DFT results

Task: estimate the r2SCAN result for 1/3[11̄00](0001) slip in hexagonal C1 Si1 in No. 186 (6H polytype, glide set, 3% compressive strain normal to the plane, work against the constant normal stress included) (remark: not checked against measurements).
Answer: γ_us (normal relaxation only) 3322 mJ/m², fractional slip displacement at the energy maximum, relaxed only along the plane normal 0.5, ideal shear strength (atoms relaxed only normal to the slip plane) 59.47 GPa and GSFE at full slip (normal relaxation only) 2.6 mJ/m²

Q: What does r2SCAN give for [0001](101̄0) slip in hexagonal As1 In1 in No. 186 (glide plane in the 2.49 Å interlayer gap) (remark: not checked against measurements; the true top may lie between two points)?
A: The γ_us (normal relaxation only) is 1219 mJ/m², the fractional slip displacement at the energy maximum, relaxed only along the plane normal is 0.27 and the ideal shear strength (atoms relaxed only normal to the slip plane) is 9.31 GPa.

Q: What does r2SCAN give for 1/6[112̄](111) slip in cubic In1 P1 in No. 216 (glide set) (remark: not checked against measurements)?
A: The γ_us (normal relaxation only) is 1105 mJ/m², the fractional slip displacement at the energy maximum, relaxed only along the plane normal is 0.5, the ideal shear strength (atoms relaxed only normal to the slip plane) is 14.97 GPa and the GSFE at full slip (normal relaxation only) is 23.1 mJ/m².

Q: What does PBEsol on r2SCAN geometries give for 1/2[11̄1](110) slip in cubic Al1 Ni1 in No. 221 (3% compressive strain normal to the plane, including the work done against the constant normal stress) (remark: not checked against measurements)?
A: The γ_us (normal relaxation only) is 1065 mJ/m² and the GSFE at full slip (normal relaxation only) is 917 mJ/m².